DFT results

Crystal	System	Functional	Remark	Result
Al/W co-substituted HfO2 (monoclinic, P21/c) with cation fractions of 6.25% and 3.12%, respectively	stress-free, one quasi-random Hf29Al2WO64 cell	r²SCAN+rVV10	-	mean static permittivity (at fixed strain) 17.9; lowest principal static permittivity (at fixed strain) 14.7; middle principal static permittivity (at fixed strain) 18.6; highest principal static permittivity (at fixed strain) 20.4
Y,Cl-codoped polar orthorhombic ZrO2 (Pca2₁) with Y on 6.25% of cation sites and Cl on 3.12% of anion sites	stress-free, one quasi-random Zr30Y2O62Cl2 cell	DFT-LDA	-	mean static permittivity (at fixed strain) 25.1; static permittivity along the long axis a (at fixed strain) 21.8; static permittivity along b (at fixed strain) 26.8; static permittivity along the polar axis c (at fixed strain) 26.6
Sr/W co-substituted Hf0.5Zr0.5O2 (monoclinic, P21/c) with cation fractions of 3.12% and 3.12%, respectively	stress-free, one quasi-random Hf15Zr15SrWO64 cell	r²SCAN+rVV10	-	mean static permittivity (at fixed strain) 19.4; lowest principal static permittivity (at fixed strain) 15.7; middle principal static permittivity (at fixed strain) 20.4; highest principal static permittivity (at fixed strain) 22.0
anatase-phase TiO2 in which 1 Mg and 1 W replace Ti atoms in a cell of 16 formula units	lowest arrangement found, stress-free, space group Pmm2, the ideal anatase cell's axes a ≤ b, single domain at 0 K and fixed strain	DFT (PBEsol)	the same calculation in r2SCAN+rVV10 missed its lab check	mean static permittivity 51.6; static permittivity along a 77.0; static permittivity along b 52.1; static permittivity along c 25.6
monoclinic (P21/c) HfO2 with Al on 3.12% of the cation sites and H on 1.56% of the anion sites	stress-free, one quasi-random Hf31AlO63H cell	DFT-LDA	-	mean static permittivity (at fixed strain) 17.2; lowest principal static permittivity (at fixed strain) 14.1; middle principal static permittivity (at fixed strain) 17.9; highest principal static permittivity (at fixed strain) 19.5
Mg/Ta co-doped tetragonal ZrO2 (P42/nmc) with 6.25% Mg and 12.5% Ta on the cation sites	stress-free, one quasi-random Zr26Ta4Mg2O64 cell	DFT (PBEsol)	the same calculation in r2SCAN+rVV10 missed its lab check	mean static permittivity (at fixed strain) 47.8; lowest principal static permittivity (at fixed strain) 20.6; middle principal static permittivity (at fixed strain) 59.1; highest principal static permittivity (at fixed strain) 63.6
tetragonal (P42/nmc) Hf0.5Zr0.5O2 with La on 6.25% of the cation sites and Cl on 3.12% of the anion sites	stress-free, one quasi-random Hf15Zr15La2O62Cl2 cell	r²SCAN+rVV10	this method missed its lab check; the tetragonal cell is distorted, and is tetragonal only on average	mean static permittivity (at fixed strain) 31.4; lowest principal static permittivity (at fixed strain) 23.4; middle principal static permittivity (at fixed strain) 28.7; highest principal static permittivity (at fixed strain) 42.0
polar Pca2₁ HfO2 with cation-site fractions of 3.12% Sr and 3.12% Mo	stress-free, one quasi-random Hf30SrMoO64 cell	DFT (PBEsol)	-	mean static permittivity (at fixed strain) 24.1; static permittivity along the long axis a (at fixed strain) 21.5; static permittivity along b (at fixed strain) 26.4; static permittivity along the polar axis c (at fixed strain) 24.5
La/P co-doped tetragonal HfO2 (P42/nmc) with 3.12% La and 3.12% P on the cation sites	stress-free, one quasi-random Hf30LaPO64 cell	DFT (PBEsol)	the same calculation in r2SCAN+rVV10 missed its lab check; the tetragonal cell is distorted, and is tetragonal only on average; linear only in small fields	mean static permittivity (at fixed strain) 40.5; lowest principal static permittivity (at fixed strain) 23.0; middle principal static permittivity (at fixed strain) 47.9; highest principal static permittivity (at fixed strain) 50.6
monoclinic (P21/c) ZrO2 with Mg on 6.25% of the cation sites and W on 6.25% of the cation sites	stress-free, one quasi-random Zr28Mg2W2O64 cell	r2SCAN meta-GGA	-	mean static permittivity (at fixed strain) 21.2; lowest principal static permittivity (at fixed strain) 17.1; middle principal static permittivity (at fixed strain) 22.4; highest principal static permittivity (at fixed strain) 24.0
Ca-doped, O-deficient tetragonal Hf0.75Zr0.25O2 (P42/nmc) with Ca on 3.12% of cation sites and compensating vacancies on 1.56% of O sites	stress-free, one quasi-random Hf23Zr8CaO63 cell	HSE06 hybrid DFT	the same calculation in r2SCAN+rVV10 missed its lab check; linear only in small fields; functionals disagree widely	mean static permittivity (at fixed strain) 65.6; lowest principal static permittivity (at fixed strain) 19.7; middle principal static permittivity (at fixed strain) 80.2; highest principal static permittivity (at fixed strain) 96.8
monoclinic (P21/c) Hf0.5Zr0.5O2 with Tb on 18.8% of the cation sites and compensating vacancies on 4.69% of the O sites	stress-free, one quasi-random Hf13Zr13Tb6O61 cell	DFT (PBEsol)	-	mean static permittivity (at fixed strain) 18.7; lowest principal static permittivity (at fixed strain) 16.5; middle principal static permittivity (at fixed strain) 19.3; highest principal static permittivity (at fixed strain) 20.4
polar orthorhombic (Pca21) Hf0.75Zr0.25O2 with Sc on 12.5% of the cation sites and compensating vacancies on 3.12% of the O sites	stress-free, one quasi-random Hf21Zr7Sc4O62 cell	HSE06 hybrid DFT	-	mean static permittivity (at fixed strain) 24.3; static permittivity along the long axis a (at fixed strain) 19.1; static permittivity along b (at fixed strain) 23.5; static permittivity along the polar axis c (at fixed strain) 30.3
polar orthorhombic (Pca21) HfO2 with Y on 12.5% of the cation sites and W on 6.25% of the cation sites	stress-free, one quasi-random Hf26Y4W2O64 cell	DFT (PBEsol)	-	mean static permittivity (at fixed strain) 24.1; static permittivity along the long axis a (at fixed strain) 20.6; static permittivity along b (at fixed strain) 27.3; static permittivity along the polar axis c (at fixed strain) 24.4
rutile-phase TiO2 containing 1 In and 1 V in place of Ti atoms per 16 formula units	lowest arrangement found, stress-free, space group Cm, the ideal rutile cell's axes a ≤ b, single domain at 0 K and fixed strain	DFT-LDA	the same calculation in r2SCAN+rVV10 missed its lab check; the cell is polar, so this may be a frozen ferroelectric's response; undoped rutile TiO2 comes out much too soft	mean static permittivity 154; static permittivity along a 129; static permittivity along b 129; static permittivity along c 205
Sc/P co-substituted Hf0.5Zr0.5O2 (monoclinic, P21/c) with cation fractions of 6.25% and 6.25%, respectively	stress-free, one quasi-random Hf14Zr14Sc2P2O64 cell	r2SCAN meta-GGA	-	mean static permittivity (at fixed strain) 19.1; lowest principal static permittivity (at fixed strain) 16.3; middle principal static permittivity (at fixed strain) 18.9; highest principal static permittivity (at fixed strain) 22.1
polar orthorhombic (Pca21) Hf0.5Zr0.5O2 with Sc on 6.25% of the cation sites and H on 3.12% of the anion sites	stress-free, one quasi-random Hf15Zr15Sc2O62H2 cell	r2SCAN meta-GGA	-	mean static permittivity (at fixed strain) 23.1; static permittivity along the long axis a (at fixed strain) 20.1; static permittivity along b (at fixed strain) 24.5; static permittivity along the polar axis c (at fixed strain) 24.8
tetragonal (P42/nmc) Hf0.5Zr0.5O2 with C on 1.56% of the anion sites and compensating vacancies on 1.56% of the O sites	stress-free, one quasi-random Hf16Zr16CO62 cell	DFT-LDA	the same calculation in r2SCAN+rVV10 missed its lab check; the cell is held, and may deform if free	mean static permittivity (at fixed strain) 45.9; lowest principal static permittivity (at fixed strain) 20.4; middle principal static permittivity (at fixed strain) 56.1; highest principal static permittivity (at fixed strain) 61.3
polar orthorhombic (Pca21) HfO2 with La on 12.5% of the cation sites and compensating vacancies on 3.12% of the O sites, with the dopants filling adjacent cation planes in turn, normal to the polar phase's a axis	stress-free, Hf28La4O62 cell	DFT (PBEsol)	-	mean static permittivity (at fixed strain) 25.0; static permittivity along the long axis a (at fixed strain) 21.6; static permittivity along b (at fixed strain) 26.8; static permittivity along the polar axis c (at fixed strain) 26.5
perovskite BaZrO3 with 1 substitutional Y_Zr and 1 interstitial H in 8 formula units	lowest arrangement found, stress-free, space group P1, pseudocubic axes a ≤ b ≤ c, single domain at 0 K and fixed strain	DFT-LDA	the same calculation in r2SCAN+rVV10 missed its lab check; the cell is polar, so this may be a frozen ferroelectric's response	mean static permittivity 45.0; static permittivity along a 40.3; static permittivity along b 52.9; static permittivity along c 41.9